Calculated properties

[HISS] an O vacancy near the interface of HfO2 on Ge(001), 3.5 Å into the amorphous HfO2 from interface 2, the lower (001) face of Ge against HfO2, at a site bonded to 3 Hf (remark: one site in one model; shallow levels aren't counted; the defect moves or rebonds away from this site; a lower structure may be missing): equilibrium charge state at E_F = E_VBM of Ge = 2 e, defect charge state with the Fermi level at the Ge conduction band edge = 0.00 e
[HISS] H interstitial near the Ge(001) interface with SiO2, 7.2 Å from interface 2 into the Ge, q = +1: bonded to 2 Ge, q = -1: bonded to 1 Ge (remark: one site in one model; shallow levels aren't counted): equilibrium charge state at E_F = E_VBM of Ge = 1 e, defect charge state with the Fermi level at the Ge conduction band edge = -1 e